## Co2Pt2NiAl [C2/m], (010) face, 5.5-Å-thick slab
vdW-DF-cx results
magnetic moment per atom: 0.69 Bohr magnetons per atom

## Cr16CoNi [C2/m]
r2SCAN results
remark: doubtful
magnetic moment per atom: 0.36 Bohr magnetons per atom

## NbCrS5 [P21/m], isolated sheet, 1 ML
HISS results
magnetic moment per atom: 0.43 Bohr magnetons per atom

## MnCo2Bi3S6 [C2/m]
HSE06 results
magnetic moment per atom: 0.35 Bohr magnetons per atom